compound & system & theory & remark & result \\
\hline
Ir(111) slab with a p(2×2) array of O adatoms in threefold fcc positions (¼ monolayer) & Ru atom (in C14H17Ru; bonded to 10 C) of the adsorbed product of the step Ru(EtCp)2 → C14H17Ru* + H* (Ru(EtCp)2 dissociates at a C-H bond of an ethyl's CH3), surface coverage 0.98 nm⁻² & PBEsol ΔSCF on r2SCAN+rVV10 geometries & its lab check passed, but had no case like this; its calibration, in a metal, may not carry over; the product may have lower forms; less sure for a transition metal in a compound & Ru 3d5/2 binding energy (referenced to the Fermi level, calibrated to one measured line) 279.83 eV \\
Ru(0001) surface with a 1/4 ML p(2×2) oxygen adlayer in hcp hollow sites & surface Ru atom (bonded to 9 Ru, and to Cl of the adsorbate; 1.2 Å below the adsorbate-free surface's top heavy atom; one of 3 alike) beside reacted WOCl4 (split into Cl3OW (on O and Ru) and Cl (on Ru)), surface coverage 0.99 nm⁻² & r2SCAN ΔSCF on r2SCAN+rVV10 geometries & its lab check passed, but had no case like this; other products may be lower & Ru 3d5/2 binding energy (referenced to the Fermi level, calibrated to one measured line) 279.65 eV; Ru 3d5/2 core-level shift with respect to the substrate line -0.34 eV; initial-state contribution to the Ru 3d5/2 core-level shift relative to the substrate peak -0.32 eV; core-hole screening contribution to the Ru 3d5/2 BE shift relative to the substrate signal -0.02 eV \\
bare (110) face of RuAl & surface Ru atom (bonded to 6 Al and 4 Ru, and to N and Al of the adsorbate; 0.2 Å above the adsorbate-free surface's top heavy atom; one of 2 alike) beside intact adsorbed Al(NMe2)3, surface coverage 1.00 nm⁻² & r2SCAN ΔSCF on r2SCAN+rVV10 geometries & its lab check passed, but had no case like this; its calibration, in a metal, may not carry over & Ru 3d5/2 binding energy (referenced to the Fermi level, calibrated to one measured line) 278.95 eV \\
bare W(110) & Ru atom (bonded to 7 C, and to 3 W of the surface) of intact adsorbed (2,4-dimethylpentadienyl)(ethylcyclopentadienyl)ruthenium, coverage 0.88 per nm² & PBEsol ΔSCF on r2SCAN+rVV10 geometries & its lab check passed, but had no case like this; partly dissociated, with a bond stretched by over 18%; its calibration, in a metal, may not carry over; less sure for a transition metal in a compound & Ru 3d5/2 binding energy (referenced to the Fermi level, calibrated to one measured line) 280.00 eV \\